DFT results

Crystal, Symmetry, System, Method, Remark, Result
tetragonal Cu₂CdSnTe₄, I4̄2m, "Ag_Cu center, substituted fraction x = 1/8", r²SCAN, -, unit-cell edge length a 6.290 Å; unit-cell edge length c 12.41 Å; mean distance between the dopant and its 4 nearest neighbours 2.754 Å; relative variation of the volume per atom 1.427 %
δ-Pd₂Al₃, -, "Ag_Pd center, dopant: Ag, 3.57%", r²SCAN, -, unit-cell edge length a 4.213 Å; unit-cell edge length c 5.185 Å; mean distance between the dopant and its 11 nearest neighbours 2.739 Å; relative variation of the volume per atom 0.310 %
orthorhombic ordered In₀.₁₂₅Ga₀.₈₇₅P, Amm2, "N_P center (site 3 of 4), substituted fraction x = 1/16", r²SCAN, -, unit-cell edge length a 7.726 Å; lattice parameter b 7.717 Å; unit-cell edge length c 10.85 Å; mean distance between the dopant and its 4 nearest neighbours 2.073 Å; relative variation of the volume per atom -3.225 %
HfSe3, -, "S substituting for Se (3-fold site) in a sheet, 1 in 48", r²SCAN, -, unit-cell edge length a 3.741 Å; lattice parameter b 5.449 Å; z_max − z_min of the atomic positions 6.269 Å; mean dopant–nearest-neighbour distance 2.228 Å; relative variation of the area per atom -0.201 %
spinel ZnGa2O4, Fd-3m, "Hf substituting for Zn, 1 in 8", r²SCAN, -, unit-cell edge length a 8.413 Å; mean distance between the dopant and its 4 nearest neighbours 1.960 Å; relative variation of the volume per atom 3.081 %
tetragonal Co₄PtNi₁₅, P4/mmm, "Ga_Co center (site 1 of 2), dopant: Ga, 25%", PBEsol, -, unit-cell edge length a 3.509 Å; unit-cell edge length c 17.50 Å; mean distance between the dopant and its 12 nearest neighbours 2.494 Å; relative variation of the volume per atom 1.026 %
tetragonal Zr₅Co₂Ga, I4/mcm, "Li_Ga center, substituted fraction x = 1/4", r²SCAN, -, unit-cell edge length a 7.252 Å; unit-cell edge length c 11.47 Å; mean distance between the dopant and its 10 nearest neighbours 3.031 Å; relative variation of the volume per atom 0.304 %
tetragonal Ni₄AuGa₃, P4/mmm, -, r²SCAN, -, unit-cell edge length a 3.938 Å; unit-cell edge length c 6.417 Å
tetragonal ordered In₀.₂₅Al₀.₇₅As, P4̄m2, "Ge_As center (site 1 of 5), dopant: Ge, 3.12%", r²SCAN, -, unit-cell edge length a 4.076 Å; unit-cell edge length c 23.30 Å; mean distance between the dopant and its 4 nearest neighbours 2.598 Å; relative variation of the volume per atom 0.044 %
RbCrS2O8, P-3, "Te substituting for S, 1 in 6", HSE06, -, unit-cell edge length a 4.909 Å; unit-cell edge length c 8.659 Å; mean distance between the dopant and its 4 nearest neighbours 1.801 Å; relative variation of the volume per atom 4.546 %
Ti2Ag, I4/mmm, "Sn substituting for Ti, 1 in 18", r²SCAN, -, unit-cell edge length a 2.936 Å; unit-cell edge length c 11.99 Å; mean distance between the dopant and its 12 nearest neighbours 2.917 Å; relative variation of the volume per atom 0.844 %
trigonal ZrCuSn, P31m, -, r²SCAN, -, unit-cell edge length a 6.554 Å; unit-cell edge length c 4.572 Å
orthorhombic Ag₅Al, Pmmn, "Ge_Al center, substituted fraction x = 1/4", r²SCAN, "doubtful: the k-mesh, or the interpolation on it, may be too coarse", unit-cell edge length a 4.010 Å; lattice parameter b 8.800 Å; unit-cell edge length c 5.780 Å
Cd6SSe2Te3, C222, "N substituting for Se, 1 in 4", r²SCAN, -, unit-cell edge length a 6.145 Å; lattice parameter b 18.51 Å; unit-cell edge length c 6.276 Å; mean distance between the dopant and its 4 nearest neighbours 2.177 Å; relative variation of the volume per atom -4.958 %
Lu2O3, R-3c, "N substituting for O, 1 in 18", HSE06, -, unit-cell edge length a 5.665 Å; unit-cell edge length c 14.95 Å; mean distance between the dopant and its 4 nearest neighbours 2.311 Å; relative variation of the volume per atom 0.765 %
orthorhombic Ta₂O₅, Cmmm, -, PBEsol, -, unit-cell edge length a 3.839 Å; lattice parameter b 13.01 Å; unit-cell edge length c 3.860 Å